Computed values

| compound | symmetry | case | functional | remark | result |
|---|---|---|---|---|---|
| nitrogen incorporated in place of oxygen in the amorphous InGaZnO$_{4}$ network | - | fourfold O site in the pristine host, with Ga at 2.02 Å and In at 2.11, 2.16 and 2.29 Å | DD-PBE0 | a learned potential made the glass; not checked against measurements, and a related check on crystals missed; a single hole may be bound too weakly; one site in one model; includes a lasting rearrangement of the glass | defect correlation energy U_eff -0.39 eV |
| SiO2 | P3121 | (0001) surface, α-quartz structure, 16.2 Å slab, cut between atomic planes 0.54 Å apart, with O outermost on both sides, reconstructed in a cell of 4.91 × 8.51 Å, for the Si atom 0.70 Å below the outermost atom | r2SCAN | may depend on the slab's thickness; the slab may have begun to change phase, so it may depend on the thickness | Bader effective charge Q 3.25 e; minimum Si-O distance 1.609 Å |
| initially bare amorphous HfO$_{2}$ surface at an adsorbed HBr coverage of 7.5 nm⁻² | - | A = 1.20 nm² per surface cell | r2SCAN+rVV10 | a rebuilt layer, which a real surface needn't reach; from a provisional projection; one patch of a glass that a learned potential made | mean H-O ICOHP for added H bonded to 1 O -8.81 eV; average H–O ICOBI of added H atoms coordinated to 1 O 0.71 |
| amorphous Ga-Zn oxide (Ga:Zn = 1:5) | - | O atom (bonded to 4 Zn; 2.75 Å from the defect) at an O vacancy (charge +2; the missing O was bonded to 4 Zn; nearest metals Zn at 2.3 Å, Zn at 2.7 Å, Zn at 2.8 Å, Zn at 3.4 Å and Zn at 3.7 Å) | HSE06 on r2SCAN geometries | such values missed their lab check; a learned potential made the glass | ¹⁷O C_Q 2.28 MHz |
| Lu-doped rocksalt Al$_{0.67}$Sc$_{0.33}$N with 12.5% of the cation sites substituted | - | fully relaxed, single Al$_{26}$Sc$_{16}$Lu$_{6}$N$_{48}$ SQS | LDA | not checked against measurements | a-axis length 4.272 Å |
| CHNH2 adsorbed on Mo(111) | - | - | r2SCAN+rVV10//rev-vdW-DF2 | the same calculation in rev-vdW-DF2 missed its lab check | formation energy (gas-phase references: CH$_{4}$, NH$_{3}$, H$_{2}$) 0.71 eV |
| clean Si(001)-2×1 | - | band of the antisymmetric deformation of CH3 bonded to Si (2 modes per cell) at the reacting site after the step SiH3CH3(g) → SiH2CH3* + H* (at neighbouring atoms of two dimers in one row (bare Si and bare Ge)), 2.4 nm² cell | PBEsol | not checked against measurements; the product may have lower forms | IR band intensity per simulation cell (electric field along the surface normal) 0.0 km/mol |
| wurtzite AlN with 16.7% Ca and 16.7% Zr on the cation sublattice | - | (0001) film, +3% biaxial strain, one Al$_{32}$Ca$_{8}$Zr$_{8}$N$_{48}$ SQS, single-domain | LDA | the same calculation in r2SCAN+rVV10 missed its lab check | d$_{33}$,eff of a clamped film along the film normal 19.74 pm/V |
| amorphous indium gallium zinc oxide with an atomic ratio of In:Ga:Zn = 3:1:2 | - | O atom (bonded to 1 In, 1 Ga and 2 Zn; 3.08 Å from the defect) at interstitial H (charge -1; as H on metal; nearest metals In at 1.7 Å, In at 3.1 Å, In at 3.3 Å, Ga at 3.6 Å and Zn at 3.7 Å) | LAK on r2SCAN geometries | such values missed their lab check; a learned potential made the glass; usually not the lowest form at this charge | ¹⁷O C_Q 2.07 MHz |
| beta-Si3N4 | P63/m | O on N's site next to O on N's site, in its lowest form at each charge | DD-r2SCAN | the pair may not be bound; not checked against measurements | algebraically smallest eigenvalue of P$_{ij}$, the elastic dipole tensor, in the +2 charge state with E$_{F}$ at the valence-band edge (positive if the crystal expands) -4.1 eV; elastic dipole P$_{mid}$ (intermediate eigenvalue, positive for outward expansion of the crystal), charge +2, E$_{F}$ = VBM -4.1 eV; largest elastic dipole eigenvalue at charge +2, Fermi energy at the valence-band maximum (positive if the lattice expands) -3.2 eV |
| ZrO$_{2}$ (zirconia) | P4$_{2}$/nmc | tetragonal structure, in tension along [001], other stresses relaxed | r2SCAN | - | ρv² of the slowest elastic wave at 2.5% elongation 7.3 GPa |
| a-In-Zn-O (cation ratio In:Zn = 1:1) | - | O atom (bonded to 3 In and 1 Zn; to 2 In and 1 Zn without the defect; 3.26 Å from the defect) at an O vacancy (charge +2; the missing O was bonded to 4 In; nearest metals In at 1.8 Å, In at 2.3 Å, In at 2.7 Å, In at 2.7 Å and In at 3.4 Å) | r2SCAN | not checked against measurements; a learned potential made the glass; the structure isn't a minimum in HSE06; includes a lasting rearrangement of the glass; without the cell's charged background, about 0.2 eV higher per unit of positive charge; with the core hole its sign may differ | initial-state O 1s core-level binding energy shift relative to the O average in the defect-free film 0.28 eV; initial-state O 1s core-level binding energy shift relative to the same atom in the defect-free structure -0.02 eV |
| bare Ru(0001) | - | C atom (in CO; bonded to O, and to Ru of the surface) of the adsorbed product of the step Ni(CO)4 → Ni(CO)3* + CO*, coverage 0.99 per nm² | r2SCAN ΔSCF on r2SCAN+rVV10 geometries | not checked against measurements; the product may have lower forms | binding-energy shift ΔE$_{b}$ of the C 1s photoemission peak after adding the work function of the surface without adsorbates, taking C attached to O and Ni in gas-phase Ni(CO)$_{4}$ as zero -3.40 eV; initial-state part of the C 1s shift (relative to C bonded to O and Ni in gaseous Ni(CO)4, after adding the adsorbate-free surface's work function) -0.27 eV; final-state (screening) part of the C 1s shift (relative to C bonded to O and Ni in gaseous Ni(CO)4, after adding the adsorbate-free surface's work function) -3.13 eV |
| reaction ScCp2Cl* + H* → ScCpCl* + CpH* on Sc/Si-terminated ScSi(010) (axes c < a < b) | - | - | optB88-vdW//rev-vdW-DF2 | the same calculation in rev-vdW-DF2 missed its lab check; the saddle is only one stage's, and another may be higher; DFT didn't follow the whole path | reaction barrier referenced to the separately adsorbed reactants 1.36 eV |
| Y-doped wurtzite Zn$_{0.67}$Mg$_{0.33}$O with Y on 4.17% of cation sites and charge-compensating vacancies on 2.08% of cation sites | - | fully relaxed, single Zn$_{29}$Mg$_{16}$Y$_{2}$O$_{48}$ SQS | LDA | not checked against measurements | stiffened longitudinal acoustic velocity along c 6.50 km/s |
| fourth transition state in the aqueous cleavage of the Si-N bond of Si(NH2)3-NHSiH3 (a cluster model of silicon nitride) by HF | - | 3 further explicit waters, etchant at 1 mol/L, associative path; at this point: Si-N breaks | B3LYP-D4/C-PCM | - | Si–N distance to the leaving group 2.562 Å; imaginary frequency (absolute value) 88 cm-1 |